the transition state of the gas-phase ligand exchange WH(O)F3 + AlH3 → WH2(O)F2 + AlH2F, singlet path / ωB97X-V / Al-F distance (forming bond) 3.39 angstrom / MBO of the forming Al–F bond 0.00
the gas-phase ligand exchange SiH2F2 + AlH3 → SiH3F + AlH2F / transition-state theory with Eckart tunneling on PBE0-D3(BJ)//ωB97X-D3(BJ) (remark: not checked against measurements; overstated, as the saddle lies below the reactants) / log₁₀ of the rate coefficient in cm³ molecule⁻¹ s⁻¹ at 100 °C in the high-pressure limit -11.5 / log₁₀ of the rate coefficient in cm³ molecule⁻¹ s⁻¹ at 200 °C in the high-pressure limit -11.8 / log₁₀ of the rate coefficient in cm³ molecule⁻¹ s⁻¹ at 300 °C in the high-pressure limit -12.0 / log₁₀ of the rate coefficient in cm³ molecule⁻¹ s⁻¹ at 400 °C in the high-pressure limit -12.1
amorphous HfO2 on amorphous InGaZnO4, O atom (bonded to 1 H at 0.97 Å and 3 Hf at 2.21 to 2.41 Å; bonded to the added H; 2.9 Å into the amorphous HfO2 from the interface) at interstitial H (charge +1; 3.3 Å into the amorphous HfO2 from the interface) in a stack / HSE06 ΔSCF (remark: atoms' shifts narrowly missed their lab check; one small model of the interface) / oxygen 1s binding energy minus its average over the interior of the amorphous HfO2 lacking the defect 2.56 eV
gaseous SiMe(NH2)3, name: triamino(methyl)silane / binary-encounter-Bethe (BEB) theory on G0W0 levels//ωB97X-D3(BJ) (remark: not checked against measurements) / E(σ_max) for electron-impact ionization 74 eV
transition state for diffusion of H into the Mo/Si-terminated tetragonal MoSi2(110) surface, the least strongly bound of 9.3 H/nm² adsorbed atoms (5 per cell), the others staying on the surface, on the path between its preferred site in the top 2.15 Å and its preferred site 2.15 to 4.3 Å below the surface / rev-vdW-DF2 / maximum host displacement Δr_max due to all H atoms in the cell 0.22 angstrom / E_strain of the host lattice (whole cell, due to all H atoms) 0.56 eV
Zn lattice diffusion in bcc Mo / DFT (r2SCAN) (remark: this method missed its lab check) / Zn–V pair migration energy (Mo sites) 1.48 eV
A-La2O3, (Si_La–Si_La) defect complex, charge 0, C1 but nearly Cs symmetry, atom: the defect's Si with the shorter distance to its nearest O, with 4 O as neighbours / DFT (r2SCAN) / largest eigenvalue of the on-site force-constant matrix (all other atoms held fixed) 43.4 eV/Å² / self-force constant along the middle principal axis with the rest of the lattice frozen 39.9 eV/Å² / on-site force constant along the softest direction (all other atoms fixed) 35.6 eV/Å²
amorphous oxide of Ga and Zn in the atomic ratio 2:1, O atom (neighbours Ga at 1.82 Å (which has 4 O), Ga at 1.94 Å (4 O), Zn at 2.02 Å (5 O); 3.71 Å from the defect) at interstitial H (charge -1; as H on metal; nearest metals Zn at 1.6 Å, Ga at 1.8 Å, Ga at 2.9 Å, Zn at 3.1 Å and Zn at 3.2 Å) / HSE06 on r2SCAN geometries (remark: such values missed their lab check; a learned potential made the glass; usually not the lowest form at this charge) / ¹⁷O quadrupole coupling constant (C_Q) 5.35 MHz / η (EFG) 0.87
β-Si3N4 [P63/m], (C_N–Al_Si) defect complex, most favourable atomic arrangement for each defect charge / hybrid DFT (HSE06) (remark: the pair may not be bound; the supercell may bias an open shell's anisotropy; its two charges lie on unlike sites or axes; not checked against measurements) / ε(0/-1) − E_VBM at ΔV/V = -1.5% (hydrostatic) 2.039 eV / ε(0/-1) − E_VBM at ΔV/V = +1.5% (hydrostatic) 1.887 eV / ε(0/-1) − E_VBM at -2% biaxial (001) strain 1.734 eV / ε(0/-1) − E_VBM at +2% biaxial (001) strain 2.265 eV / CTL (0/-1) from the valence band edge at -1% strain, [100] uniaxial loading, most favourable orientation 1.931 eV / CTL (0/-1) from the valence band edge at +1% strain, [100] uniaxial loading, most favourable orientation 2.004 eV
Ge(111) surface with each topmost Ge atom bonded to one H atom, etch step (*Ge)SiH2F → *GeH + SiHF(g) (SiHF leaving), 1.25 nm² surface cell / RPBE//r2SCAN+rVV10 (remark: r2SCAN+rVV10 missed its lab check on barriers; the products lie above the transition state; the saddle covers only part of the step) / activation energy 1.80 eV / maximum energy increase from any state to any later state along the reaction path, counting desorption 2.05 eV
(101)-oriented alpha-cristobalite SiO2 with 4.9 Q3 Si-OH surface sites per nm², band of the O-H stretch of hydrogen-bonded OH bonded to Hf and Si (one mode per cell) at the reacting site before the step O-HfBr3* + H → O-HfBr2* + HBr (earlier: HfBr4 binds at O-H and loses Br as HBr), cell area 1.6 nm² / rev-vdW-DF2 (remark: such values missed their lab check in r2SCAN+rVV10) / wave number (harmonic) 3368 cm^-1
HfB2 [P6/mmm], interstitial Os (Os_i) diffusion / DFT (r2SCAN) / magnetic moment of the osmium atom in the minimum-energy configuration 0 μB / relaxation volume Ω_rel of the lowest-energy state 31.3 Å^3 / minimum Os-B distance in the ground state 2.02 angstrom / minimum Os-Hf distance in the ground state 2.61 angstrom
O interstitial near the interfaces of Hf0.5Zr0.5O2 on SiO2 on Si(001), 0.1 Å into the Si from interface 4, the lower (001) face of Si against SiO2, bonded to 2 Si at charge 0, bonded to 2 Si at charge -2, Fermi level at the VBM of Si, against O2 molecules / DFT (r2SCAN) (remark: one site in one model; not converged with the cell's size; its depth differs with its charge; not checked against measurements) / formation energy for a defect charge of -2 -0.93 eV
InAlP2 [P-4m2], Ba on In's site / r2SCAN with HSE06 band edges (remark: this method missed its lab check) / (+/0) level relative to the valence band maximum 0.46 eV / (+/0) level's depth below the conduction band minimum 1.80 eV / (0/-) level relative to the valence band maximum 0.81 eV / (0/-) level's depth below the conduction band minimum 1.46 eV
WC [P-6m2], WC-type, uniaxial strain perpendicular to (0001), lateral lattice parameters fixed / DFT (r2SCAN) (remark: past the first instability in r2SCAN) / σ_true at 33% tensile strain 109.5 GPa
m-ZrO2, (H_i–Nb_Zr) defect complex, charge -1, spin 1/2, about C1 symmetry, nucleus: O with 3 Zr at 2.15 to 2.20 Å, 1 H at 2.26 Å and 1 Nb at 2.26 Å, 2.26 Å from the atom with the most spin / r2SCAN on HSE06 geometries (remark: in a test radical the isotropic part was over 25% off the all-electron value) / ¹⁷O Fermi contact term 0.15 MHz / ¹⁷O dipolar hyperfine coupling T (A∥ = a_iso + 2T) -1.97 MHz
amorphous In-Ga-Zn-O (In:Ga:Zn = 1:3:6), In atom (bonded to 5 O; 2.87 Å from the defect) at an O vacancy holding two H (charge 0; as two H on metals; the missing O was bonded to 3 In and 1 Zn; nearest metals Zn at 2.3 Å, In at 2.3 Å, In at 2.4 Å, In at 2.5 Å and In at 3.0 Å) / LAK on r2SCAN geometries (remark: such values missed their lab check, which had only other elements; a learned potential made the glass) / quadrupole coupling constant C_Q of ¹¹⁵In 140 MHz
Nd-substituted BaZrO3 perovskite (2 Nd replacing Ba, 1 Ba vacancy, 8-f.u. cell), Pmm2 symmetry, lowest in energy of the configurations tested, relaxed at zero stress / DFT (PBEsol) (remark: not checked against measurements) / lowest optical phonon frequency at q = 0 (39-atom cell, no non-analytic correction) 48 cm^-1 / highest optical phonon frequency at q = 0 (39-atom cell, no non-analytical correction) 783 cm^-1
gaseous NiI2, name: nickel diiodide / r2SCAN-D4//ωB97X-D3(BJ) (remark: not checked against measurements; this method's vertical and adiabatic electronic energies are in an impossible order, so at least one is poor) / vertical ionization potential 9.12 eV
amorphous Si2N2O with surface NH2 (1.7 nm⁻²), OH (3.4 nm⁻²) and NH (3.4 nm⁻²), band of the antisymmetric Si-N stretch of NH bonded to two Si (mixed with the Si-N stretch of NH2 bonded to Si; 3 modes per cell), cell area 1.2 nm² / r2SCAN+rVV10 (remark: such values missed their lab check in r2SCAN+rVV10; one small patch, and a learned potential made the glass) / intensity-weighted band center in the harmonic approximation 901 cm^-1
InAlP2 (P-4m2) with Cd on 3.12% of the Al sites (3.4×10²⁰ cm⁻³), ordered alloy, periodic array of neutral dopants, at the undoped r2SCAN lattice, no spin-orbit coupling / DFT (r2SCAN) (remark: the same calculation in HSE06 missed its lab check) / m*_opt along c (rigid-band model of the undoped host at the same hole density) 0.715 m0 / hole optical effective mass perpendicular to c from the rigid bands of the pristine host at equal carrier density 0.541 m0
clean Ta(110), O atom (in C4O4W; bonded to C, and to 3 Ta of the surface; one of 3 alike) of the adsorbed product of the step W(CO)5* → W(CO)4* + CO* (earlier: W(CO)6 dissociates at its bond to CO), coverage = 0.81/nm2 / PBEsol ΔSCF on r2SCAN+rVV10 geometries (remark: its lab check passed, but had no case like this; the product may have lower forms) / binding energy of the O 1s photoemission line (zero at the Fermi level, calibrated using one measured line) 532.28 eV
Ga3AlP4 [P-43m], W_i center, ordered alloy / DFT (r2SCAN) (remark: the spin is unsure; a lower state may be missing) / N_unpaired (q = +3) 3 / N_unpaired (q = +2) 2 / N_unpaired (q = +1) 1 / N_unpaired (q = 0) 0.0 / m_loc(W), q = +3, PAW-sphere projection 1.95 μB / m_loc(W), q = +2, PAW-sphere projection 1.28 μB
bilayer of a-HfO2 on top of a-SiO2, Hf atom (bonded to 2 H at 1.88 to 1.92 Å and 5 O at 2.01 to 2.33 Å; bonded to the added H; 1.4 Å into the amorphous HfO2 from the interface) at an O vacancy with added 2 H (charge -2; 1.1 Å into the amorphous HfO2 from the interface) in a stack / PBEsol ΔSCF on HSE06 geometries (remark: atoms' shifts narrowly missed their lab check; one small model of the interface; the frozen core made Hf's shifts 21% too large in test molecules) / change in the same atom's Hf 4f binding energy on introducing the defect -1.35 eV / Hf 4f chemical shift due to initial-state effects, relative to the same atom in the defect-free system -0.91 eV / final-state relaxation contribution to the Hf 4f BE shift vs. the same atom with no defect -0.44 eV